Computed values

At the r²SCAN on HSE06 geometries level, a complex of an interstitial F atom and a substitutional Be impurity at the Si site in 4H-SiC (4H polytype, charge 0, spin 1/2, on the hexagonal site of Si, about Cs symmetry) shows a net spin on all the Be atoms of 0.03 electrons, a net spin on all the C atoms of 0.91 electrons, a net spin on all the F atoms of 0.03 electrons and a net spin on all the Si atoms of 0.03 electrons.